| compound | symmetry | theory | refractive index in the long-wavelength limit | high-frequency dielectric constant | real part of the complex refractive index at 589 nm | Abbe number (νd) | threshold energy for direct absorption of 1 per micrometer [eV] | computed excess of the optical onset over the energy gap [eV] |
|---|---|---|---|---|---|---|---|---|
| Ra2CmSbO6 | Fm-3m | r²SCAN shifted to the HSE06 gap | 1.99 | 3.96 | 2.03 | 40 | 4.56 | 0.41 |